First-principles data

| Formula | Symmetry | Case | Functional | Result |
|---|---|---|---|---|
| Mg4Zn3O7 | #44 | - | r2SCAN+D3(BJ)-ATM | ΔE_f -2.4 eV per atom |
| Y5ZrN6 (010) | #12 | d_slab = 15.3 Å | HSE06 | computed band gap 0.0 eV |
| CdSnO2 | Pm | - | HSE06 | computed largest spacing between adjacent energy levels near the Fermi level 0.990 eV; computed highest occupied to lowest unoccupied eigenvalue gap 0.990 eV |
| YScSe2 | #164 | neutral missing Se atom (V(Se)), supercell of 36 atoms | HSE06 | density of states N(E) averaged over approximately E_F ± 0.4 eV 0.489 states/eV per atom |